1. CdZn3STe3 (Pm, #6), biaxially strained by -1% in the (001) plane: HSE06@PBE calculated band-gap energy 1.5 eV
2. hcp In: SCAN D(E) averaged from about 0.2 eV below to about 0.2 eV above E_F 0.437 states/eV per atom, mean Fermi speed 14.52 10⁵ m/s